Simulation summary

r2SCAN on r2SCAN+rVV10 geometries gives a vacuum-separated HfO$_{2}$ (001) slab containing 6 cation layers and constructed from the monoclinic structure (space group P21/c) (2×1 cell, bare, doped with 2 Sc for Hf and 1 O vacancy per 53 Å² cell, dopants in the second cation layer) (remark: not checked against measurements) a solution energy (taking up bixbyite Sc2O3 and giving off monoclinic HfO2) of 0.664 eV per Sc and a change on doping in the vacuum-level step (face near the dopants minus far face) of -0.42 eV.